Simulation summary

In the lab, MnO (R-3m) shows an ordered moment of 4.7 μB (NaCl type, rhombohedrally distorted, for Mn).
Task: estimate the DFT (r2SCAN) result for MnO [R-3m, #166].
Answer: largest spin moment on one atom 4.425 μB